When a C_i center in monoclinic ZrO2 (N↑ − N↓ equivalent to 1 μB at q = -1 and 0 μB at q = -2, higher-lying local minimum at q = -2) is calculated with r2SCAN meta-GGA (remark: one charge is never the lowest (negative U); the host also self-traps holes; such barriers missed their lab check, and real ones can be far lower), the classical capture barrier from the configuration-coordinate curves (hole capture at charge -2) is 1.04 eV and the Marcus capture barrier (hole capture at charge -2) is 0.80 eV.

When the Ca_Ga–V_Ga pair in GaN (total magnetic moment 2 μB for q = -2 and 1 μB for q = -3) is calculated with DD-r²SCAN (remark: one charge is never the lowest (negative U); the pair isn't bound at some charges; such barriers missed their lab check, and real ones can be far lower), the classical capture barrier from the configuration-coordinate curves (electron capture at charge -2) is 0.20 eV, the Marcus capture barrier (electron capture at charge -2) is 0.22 eV and the Marcus capture barrier (hole capture at charge -3) is 1.23 eV.

When Ge on Si's site next to S on Si's site in diamond cubic Si (space group Fd-3m) (net spin 1 μB at charge +1 and 0 μB at charge 0) is calculated with r2SCAN meta-GGA (remark: such barriers missed their lab check, and real ones can be far lower), the classical capture barrier from the configuration-coordinate curves (electron capture at charge +1) is 0.62 eV and the Marcus capture barrier (electron capture at charge +1) is 0.18 eV.

When the C_Si–C_Si pair in beta-Si3N4 (N↑ − N↓ equivalent to 1 μB at q = +1 and 0 μB at q = 0, higher-lying local minimum at q = +1) is calculated with r2SCAN meta-GGA (remark: the pair isn't bound at some charges; from an extrapolated curve; such barriers missed their lab check, and real ones can be far lower), the classical capture barrier from the configuration-coordinate curves (hole capture at charge 0) is 0.09 eV and the Marcus capture barrier (hole capture at charge 0) is 0.10 eV.

We ran DD-r²SCAN on a Cd_Ti center in tetragonal SrTiO3 (space group I4/mcm) (total magnetic moment 0 μB for q = 0 and 1 μB for q = -1) (remark: one charge is never the lowest (negative U); depends on the cell's size; may include a distortion of the host itself; from an extrapolated curve; such barriers missed their lab check, and real ones can be far lower) and found that its classical capture barrier from the configuration-coordinate curves (electron capture at charge 0) is 0.17 eV, its Marcus capture barrier (electron capture at charge 0) is 0.06 eV, its classical capture barrier from the configuration-coordinate curves (hole capture at charge -1) is 0.28 eV and its Marcus capture barrier (hole capture at charge -1) is 0.32 eV.

We ran HISS on a N_O center in hexagonal La2O3 (space group P-3m1) (total magnetic moment 2 μB for q = +3 and 1 μB for q = +2) (remark: one charge is never the lowest (negative U); the host also self-traps holes; such barriers missed their lab check, and real ones can be far lower) and found that its classical capture barrier from the configuration-coordinate curves (hole capture at charge +2) is 0.08 eV and its Marcus capture barrier (hole capture at charge +2) is 0.08 eV.

When Hf on Ga's site in zinc-blende GaP (space group F-43m) (net spin 0 μB at charge +1 and 1 μB at charge 0) is calculated with HISS (remark: from an extrapolated curve; such barriers missed their lab check, and real ones can be far lower), the classical capture barrier from the configuration-coordinate curves (electron capture at charge +1) is 1.14 eV.

We ran HSE06 hybrid DFT on the Cu_Zn–H_i pair in ZnO (total magnetic moment 1 μB for q = +1 and 0 μB for q = 0) (remark: such barriers missed their lab check, and real ones can be far lower) and found that its classical capture barrier from the configuration-coordinate curves (electron capture at charge +1) is 0.00 eV, its Marcus capture barrier (electron capture at charge +1) is 0.00 eV, its classical capture barrier from the configuration-coordinate curves (hole capture at charge 0) is 0.15 eV and its Marcus capture barrier (hole capture at charge 0) is 0.17 eV.

When the Al_Ga–V_O pair in beta-Ga2O3 (mean bond lengths 2.00 Å to the 6 O neighbours of the Ga site and 1.87 Å to the 3 Ga neighbours of the O site, net magnetization 1 μB at charge +1 and 0 μB at charge 0, metastable configuration of charge +1) is calculated with HISS (remark: one charge is never the lowest (negative U); the pair isn't bound at some charges; from an extrapolated curve; such barriers missed their lab check, and real ones can be far lower), the classical capture barrier from the configuration-coordinate curves (electron capture at charge +1) is 0.20 eV.

We ran DD-r²SCAN on the O_As–H_i pair in GaAs (N↑ − N↓ equivalent to 1 μB at q = +1 and 0 μB at q = 0, higher-lying local minimum at q = 0) (remark: one charge is never the lowest (negative U); it has rearranged away from the named sites; one vibration describes it poorly; from an extrapolated curve; such barriers missed their lab check, and real ones can be far lower) and found that its classical capture barrier from the configuration-coordinate curves (hole capture at charge 0) is 0.07 eV and its Marcus capture barrier (hole capture at charge 0) is 0.01 eV.

We ran HISS on a W_Hf center in HfO2 (space group Pca21) (total magnetic moment 1 μB for q = -3 and 0 μB for q = -4) (remark: such barriers missed their lab check, and real ones can be far lower) and found that its classical capture barrier from the configuration-coordinate curves (electron capture at charge -3) is 0.06 eV and its Marcus capture barrier (electron capture at charge -3) is 0.05 eV.

When the Mg_Zn–F_i pair in InGaZnO4 (space group P2/m) (ordered-cation model, N↑ − N↓ equivalent to 1 μB at q = 0 and 0 μB at q = -1) is calculated with HISS (remark: the same atoms are lower as another defect; the carrier changes its orbital on the way; from an extrapolated curve; such barriers missed their lab check, and real ones can be far lower), the classical capture barrier from the configuration-coordinate curves (hole capture at charge -1) is 0.00 eV.